Simulation summary

When an O atom (bonded to 4 In; 3.72 Å from the defect) at interstitial H (charge -1; as a hydroxyl; nearest metals Ga at 2.4 Å, In at 2.6 Å, Ga at 2.8 Å, In at 3.0 Å and In at 3.1 Å) in non-crystalline In-Ga oxide of metal composition In:Ga = 2:1 is calculated with r2SCAN (remark: such values missed their lab check; a learned potential made the glass; metals trap two of the electrons, and in HSE06 such forms are almost never as stable as charge +1), the quadrupole coupling C_Q of ¹⁷O is -2.20 MHz and the field-gradient asymmetry η is 0.50.